Simulation summary

r²SCAN+SOC run on Sc3Cu3SiGe2 (P31m, No. 157) finished: density of states within about 0.4 eV of the Fermi energy = 0.200 states/eV per atom
DFT-HSE06 run on TiPdIn (P6_3/mmc, No. 194), neutral Pd-on-Ti antisite defect (Pd_{Ti}), supercell size: 36 atoms finished: density of states within about 0.4 eV of the Fermi energy = 0.450 states/eV per atom
r²SCAN+SOC run on Ag2AlTe3 (Cc, No. 9) finished: density of states within about 0.4 eV of the Fermi energy = 0.465 states/eV per atom
DFT (LDA) run on Nb8TaIr23 (P4/mmm, No. 123) finished: density of states within about 0.4 eV of the Fermi energy = 0.488 states/eV per atom
DFT-r2SCAN run on CrNiP (P-62m, No. 189), S substitutional on P (S_{P}) (9-fold site), substituted fraction x = 1/9 finished: density of states within about 0.4 eV of the Fermi energy = 0.318 states/eV per atom, DOS spin polarization near EF = 33.07 %, total magnetic moment per cell = 27.64 μB, largest atomic spin magnetic moment = 3.057 μB
SCAN run on WO2 (Pbcn) finished: density of states within about 0.4 eV of the Fermi energy = 0.246 states/eV per atom
DFT-PBEsol run on TiNbCSn (P-6m2, No. 187) finished: density of states within about 0.4 eV of the Fermi energy = 0.522 states/eV per atom
HISS run on V12AuGa3 (Pmmm), neutral Ga vacancy (site 2 of 2), 32-atom cell finished: density of states within about 0.4 eV of the Fermi energy = 0.692 states/eV per atom
r²SCAN+rVV10 run on ordered MgIn4.5Ga0.5 (P4/mmm, No. 123), Cd substitutional on Mg (Cd_{Mg}), substituted fraction x = 1/4 finished: density of states within about 0.4 eV of the Fermi energy = 0.386 states/eV per atom
DFT-r2SCAN run on Ti2RhPtCu2Al2 (P-4m2, No. 115) finished: density of states within about 0.4 eV of the Fermi energy = 0.528 states/eV per atom
DFT-PBEsol run on HfFe2Al (Immm) finished: density of states within about 0.4 eV of the Fermi energy = 1.018 states/eV per atom, DOS spin polarization near EF = -48.19 %, VRH shear modulus G = 103.0 GPa, Young's modulus E in the Hill approximation = 261.1 GPa, largest atomic spin magnetic moment = 0.513 μB, Poisson's ratio (Hill) = 0.268
WC run on SrInSn4 (Immm, No. 71) finished: density of states within about 0.4 eV of the Fermi energy = 0.452 states/eV per atom
r²SCAN+D3(BJ)+SOC run on Zr6Bi2As (P31m, No. 157), In substitutional on Bi (In_{Bi}), substituted fraction x = 1/6 finished: density of states within about 0.4 eV of the Fermi energy = 0.658 states/eV per atom
DFT-PBEsol run on Au8Cu (I4/mmm, No. 139) finished: density of states within about 0.4 eV of the Fermi energy = 0.273 states/eV per atom
HSEsol run on Ta6CoSn2 (P31m) finished: density of states within about 0.4 eV of the Fermi energy = 0.425 states/eV per atom
BEEF-vdW run on AuAg3In (R3m) finished: density of states within about 0.4 eV of the Fermi energy = 0.315 states/eV per atom